Rh2BaGe2(101) (space group #139), 3.9 Å thick
functional: BEEF-vdW
remark: doubtful
density of electronic states g(E) within roughly 0.2 eV on either side of the Fermi level: 0.657 states/eV per atom

V12Pt3As (space group Pmmm), neutral V vacancy (site 4 of 5), 32-atom cell, from the pure elements
functional: DFT-HSE06
remark: doubtful: it includes the strain energy of another functional's geometry
E_form: 2.96 eV

BiAg5Te6 (space group #12), neutral antisite bismuth on the tellurium sublattice (site 2 of 2), 36-atom supercell
functional: r2SCAN+SOC
remark: doubtful: the cells may differ in a second way, such as a distortion that only some of them made, so their differences needn't come from the stated change
density of electronic states g(E) within roughly 0.4 eV on either side of the Fermi level: 0.467 states/eV per atom

LaYAgCu (space group P4mm), Fe substituting for Cu, 1 in 8
functional: vdW-DF2
density of electronic states g(E) within roughly 0.4 eV on either side of the Fermi level: 0.946 states/eV per atom

Zr2TiN (space group P63/mmc)
functional: PET-OMat-S (machine-learned potential)
incompressibility: 120 GPa

In2Te, (100) film, about 9 Å thick
functional: DFT-HSE06
theoretical electronic band gap: 0.00 eV

Pd12Ti3Zr (space group #123), neutral palladium-site vacancy (site 3 of 5), 32-atom supercell
functional: DFT-r2SCAN
density of electronic states g(E) within roughly 0.4 eV on either side of the Fermi level: 0.771 states/eV per atom

CoNbGe (space group #216)
functional: DFT-HSE06
theoretical maximum bandgap in the neighbourhood of the Fermi energy: 1.663 eV
theoretical gap between the highest occupied and lowest unoccupied levels: 1.663 eV

CdCN2 (space group I-42d), (110) surface, 3.4 Å film
functional: DFT-HSE06
theoretical smallest direct gap: 4.421 eV

Ag2Rh2La3Ge4 (space group #71), platinum dopant on a silver site, 1 out of 6
functional: DFT-r2SCAN
cell length a: 4.209 Å
lattice parameter b: 4.354 Å
lattice constant c: 25.71 Å
⟨d⟩ from the doped site to its 3 NNs: 2.505 Å
relative change in volume per atom: -0.630 %

KLiO (space group Cmce), (010) surface, 9.5 Å film
functional: r2SCAN+D4
VBM depth below vacuum: 4.03 eV

Ti6PtNiSi8 (space group Pm)
functional: r2SCAN+rVV10
density of electronic states g(E) within roughly 0.4 eV on either side of the Fermi level: 0.557 states/eV per atom

Al4In2P3Sb3 (space group #156), cadmium dopant on an indium site (next to 3 P and 1 Sb), 1 out of 8
functional: SOGGA11
remark: doubtful
net spin magnetization integrated over the cell: 0.479 Bohr magnetons
largest single-site spin moment (m_max): 0.036 Bohr magnetons

tetragonal scheelite bismuth orthovanadate (space group #88), cadmium dopant on a vanadium site, 1 out of 4
functional: DFT-r2SCAN
cell length a: 5.153 Å
lattice constant c: 11.62 Å
⟨d⟩ from the doped site to its 4 NNs: 2.219 Å
relative change in volume per atom: 1.238 %

Rb2OsO4 (space group I-42m), (101) surface, 15.2 Å film
functional: DFT-r2SCAN
conduction band minimum below the vacuum level: 2.71 eV

Pt6MnMg5 (space group #71)
functional: DFT-r2SCAN
net magnetic moment μ: 0.38 μ_B/atom